Calculated properties

Q: What does PW91 give for Ba2PbHfO6 (space group Fm-3m) (remark: doubtful)?
A: The hole mass (harmonic mean over directions) is 1.303 m_e.

Task: estimate the LDA result for In2Ge2O7 (space group Fd-3m) (-2% biaxial strain parallel to (001)) (remark: doubtful).
Answer: hole mass (harmonic mean over directions) 1.077 m_e

Task: estimate the LDA result for CdMnS2 (space group Cm) (under uniaxial strain of +1.2% in the [100] direction) (remark: doubtful).
Answer: hole mass (harmonic mean over directions) 0.777 m_e

Task: estimate the GGA-PBE result for Ba3Hf2SnO9 (space group Cmmm) (external pressure of 10 GPa) (remark: doubtful).
Answer: hole mass (harmonic mean over directions) 1.156 m_e

Task: estimate the GFN1-xTB (tight binding) result for SnGeSi4N8 (space group Pm).
Answer: hole mass (harmonic mean over directions) 2.151 m_e

Q: What does GLLB-SC give for PbZrO3 (space group Amm2)?
A: The hole mass (harmonic mean over directions) is 0.733 m_e.

Task: estimate the LAK result for LaBiAl2O6 (space group P4/nbm).
Answer: hole mass (harmonic mean over directions) 1.085 m_e

Task: estimate the PBE+U result for Li8PbO6 (space group R-3) (remark: doubtful).
Answer: hole mass (harmonic mean over directions) 1.645 m_e

Task: estimate the optB88-vdW result for TiSiN2O (space group Cc) (remark: doubtful).
Answer: hole mass (harmonic mean over directions) 2.143 m_e

Q: What does r²SCAN+rVV10 give for Ba2BiTaO6 (space group Pmm2) (remark: doubtful)?
A: The hole mass (harmonic mean over directions) is 1.083 m_e.

Task: estimate the r²SCAN result for InAlO3 (space group P6_3/mmc).
Answer: hole mass (harmonic mean over directions) 1.484 m_e

Task: estimate the PW91 result for NaBiTi2O6 (space group P4mm) (remark: doubtful: it relaxed to a cell whose proportions differ from the given one's by over 8%).
Answer: hole mass (harmonic mean over directions) 1.529 m_e, shear modulus (Hill average) 25.56 GPa, Young's modulus (Hill average) 67.83 GPa, elastic constant C11 219.8 GPa and elastic constant C12 51.56 GPa

Task: estimate the PW91 result for pyrochlore Lu2Hf2O7 (space group Fd-3m) (remark: doubtful).
Answer: hole mass (harmonic mean over directions) 0.762 m_e

Q: What does GGA-PBEsol give for MgZnW2O8 (space group P2) (-0.5% uniaxial strain along [001])?
A: The hole mass (harmonic mean over directions) is 2.314 m_e, the energy relative to the unstrained cell is 0.211 meV/atom and the uniaxial stress, positive in tension is -1.057 GPa.

Task: estimate the GGA-PBE result for Ca4PdO6 (space group R-3c) (-1.2% biaxial strain in the (0001) plane).
Answer: hole mass (harmonic mean over directions) 1.924 m_e, energy relative to the unstrained cell 2.555 meV/atom and mean in-plane stress, positive in tension -2.411 GPa

Task: estimate the GFN1-xTB (tight binding) result for GeSi2N4 (space group Pm) (-3% equibiaxial strain in (100), other strain components zero).
Answer: hole mass (harmonic mean over directions) 1.953 m_e, energy relative to the unstrained cell 28.75 meV/atom and mean in-plane stress, positive in tension -13.78 GPa

Q: What does WC give for Pb2ZrSnO6 (space group Fm-3m) (remark: doubtful)?
A: The hole mass (harmonic mean over directions) is 1.545 m_e.

Task: estimate the GGA-PBE result for zinc-blende CuCl.
Answer: hole mass (harmonic mean over directions) 0.803 m_e, shear modulus (Hill average) 10.34 GPa, Young's modulus (Hill average) 29.00 GPa, elastic constant C11 56.92 GPa and elastic constant C12 45.19 GPa
As measured, it has a hole mass of 2 m_e (from emission band temperature shift, exciton-electron collision emission), a shear modulus of 8.78 GPa (zincblende, Hill average from single-crystal stiffnesses, ultrasonic pulse), a Young's modulus of 24.8 GPa, a C11 of 45.5 GPa (cubic) and a C12 of 36.3 GPa (sphalerite).

Task: estimate the GGA-PBEsol result for elpasolite Rb2NaInF6 (remark: doubtful).
Answer: hole mass (harmonic mean over directions) 3.553 m_e

Task: estimate the GGA-PBEsol result for GeSi2O6 (space group C2) (under uniaxial strain of +0.75% in the [001] direction) (remark: doubtful).
Answer: hole mass (harmonic mean over directions) 3.571 m_e

Task: estimate the GGA-PBEsol result for SiGe (space group P3m1) (external pressure of 2 GPa).
Answer: hole mass (harmonic mean over directions) 0.157 m_e

Task: estimate the GGA-PBEsol result for ScTaO4 (space group P-4m2).
Answer: hole mass (harmonic mean over directions) 1.201 m_e

Task: estimate the PBEsol+D3(BJ) result for MgAl2SiO6 (space group P-3m1) (-3% biaxial strain parallel to (0001)).
Answer: hole mass (harmonic mean over directions) 1.192 m_e, energy relative to the unstrained cell 25.15 meV/atom and mean in-plane stress, positive in tension -14.42 GPa

Task: estimate the rev-vdW-DF2 result for Sr2AlBiO6 (space group Fm-3m) (remark: doubtful).
Answer: hole mass (harmonic mean over directions) 0.981 m_e